Computed values

When Mn2AlGa (space group P4/mmm, tetragonal) is calculated with DFT (LDA) (remark: doubtful: it relaxed to a cell whose proportions differ from the given one's by over 8%), the enthalpy of formation is -0.13 eV per atom.

We ran DFT (r2SCAN) on NbMoSe4 (space group Pmmn) and found that its density of states within about 0.4 eV of the Fermi energy is 0.511 states/eV per atom.

We ran DFT (r2SCAN) on CsRbPtH4 (space group I-4m2, tetragonal) (under uniaxial strain of +2% in the [100] direction) and found that its total energy per atom referenced to zero strain is 0.282 meV atom⁻¹ and its uniaxial stress σ (positive in tension) is 0.201 GPa.

When B7N4P3 (space group I-4m2) (+3% uniaxial strain along [100], other dimensions held) is calculated with DFT (PBEsol), the total energy per atom referenced to zero strain is 11.76 meV atom⁻¹ and the uniaxial stress σ (positive in tension) is 15.31 GPa.

When Ti3MoAl2 (space group P4/mmm) (at 2 GPa) is calculated with LAK, the cell volume per atom is 16.3 Å³ per atom.

When YGeTeO6 (space group P312, trigonal) is calculated with MACE-MPA-0 (machine-learned potential), the lowest q = 0 optical phonon frequency ν_opt (minus sign if imaginary) is 48.98 1/cm.

When KMn2Br7 (space group Cmmm, orthorhombic) is calculated with DFT (r2SCAN) (remark: not the ground state; doubtful), the highest spin moment of any atom is 3.907 μB.

We ran PET-OMat-S (machine-learned potential) on RuPdP (space group F-43m) and found that its lowest q = 0 optical phonon frequency ν_opt (minus sign if imaginary) is 224.2 1/cm.

We ran DFT (LDA) on W4Ge3Si5 (space group Cm) (+2.4% biaxial strain in the (010) plane) and found that its density of states within about 0.4 eV of the Fermi energy is 0.210 states/eV per atom.

When Ba3As2Sb (space group P-62m, hexagonal) (under biaxial strain of -3.6% in the (10-10) plane, other dimensions fixed) is calculated with PET-OMat-S (machine-learned potential), the total energy per atom referenced to zero strain is 21.86 meV atom⁻¹ and the average in-plane normal stress (+ tensile, − compressive) is -2.692 GPa.

When CoPt6In (space group P4/mmm) (+1% biaxial strain in the (001) plane, other dimensions held) is calculated with DFT (PBEsol) (remark: not the ground state), the calculated Eg is 0.00 eV.

We ran DFT (LDA) on Sn3Ge3Cl16 (space group P1) and found that its effective mass of electrons is 1.52 m₀.

We ran DFT (PBEsol) on Cr3Ge (space group Fm-3m, cubic) (under biaxial strain of -0.5% in the (111) plane) and found that its density of states within about 0.2 eV of the Fermi energy is 0.877 states/eV per atom, its ⟨vF⟩ is 2.288 10⁵ m/s, its spin polarisation of the electronic states near the Fermi level is -29.62 %, its highest spin moment of any atom is 1.275 μB, its magneto-crystalline anisotropy energy per atom (positive values indicate an easy axis) is 0.000 meV atom⁻¹ and its MAE per unit volume (positive for easy-axis anisotropy) is -0.003 MJ/m³.

When magnesium methanide (Mg2C) (space group Fm-3m, cubic) is calculated with DFT (PBEsol), the effective mass of electrons is 0.26 m₀.

When Cd4ZnHgSe6 (space group P1) is calculated with hybrid DFT (HSE06), the enthalpy of formation is -0.69 eV per atom.

We ran SevenNet-0 (machine-learned potential) on Ta3NbAl12 (space group Im-3m, cubic) (remark: without LO-TO splitting) and found that its highest Γ-point phonon frequency is 312 1/cm.